Simulation summary

α-AlF3 [R-3c], bromine substituting for fluorine by r²SCAN => distance from the Br atom to its nearest neighbour, Al (charge 0) 2.28 Å, displacement of the Br atom from the lattice site (charge 0) 0.72 Å
ordered Ga0.125Al0.875N [Cm], bromine substituting for nitrogen, ordered alloy, 4b site with 3 Al and 1 Ga nearest neighbors at an average distance of 1.90 Å by r²SCAN => distance from the Br atom to its nearest neighbour, Al (charge +2) 2.33 Å, displacement of the Br atom from the lattice site (charge +2) 0.10 Å, distance from the Br atom to its nearest neighbour, Al (charge +1) 2.32 Å, displacement of the Br atom from the lattice site (charge +1) 0.14 Å, distance from the Br atom to its nearest neighbour, Al (charge 0) 2.33 Å, displacement of the Br atom from the lattice site (charge 0) 0.20 Å